Calculated properties

With r²SCAN, we obtain for BiAl₁₀InBa₁₀ (space group Pmm2) a volume per atom of 33 Å^3/atom.

With GGA-PBE, we obtain for PtCs₂C₂ (space group P3̄m1) (+3% uniaxial strain along [0001]) (remark: doubtful) a hole effective mass (harmonic mean over directions) of 0.505 m_e.